First-principles data

We ran MS-PBEl on Ti₂HfC₂N (#107) (remark: doubtful: it includes the strain energy of another functional's geometry) and found that its formation energy is -1.17 eV/atom.